{"formula": "SiC", "sg": "F-43m", "case": "in tension along [221], other stresses relaxed", "xc": "r²SCAN", "d(Si–C) of the most stretched bond at tensile strain ε = 0% [Å]": 1.886, "d(Si–C) of the most stretched bond at tensile strain ε = 1% [Å]": 1.898, "d(Si–C) of the most stretched bond at tensile strain ε = 2.5% [Å]": 1.918, "d(Si–C) of the most stretched bond at tensile strain ε = 5% [Å]": 1.954, "d(Si–C) of the most stretched bond at tensile strain ε = 7.5% [Å]": 1.994, "d(Si–C) of the most stretched bond at tensile strain ε = 10% [Å]": 2.038}